- Ti4FeCo5Ga2 (Amm2): LDA (remark: doubtful: it includes the strain energy of another functional's geometry) alloy formation enthalpy from the P63/mmc parent compounds Ti2Fe3Ga and Ti2Co3Ga 12.63 meV atom⁻¹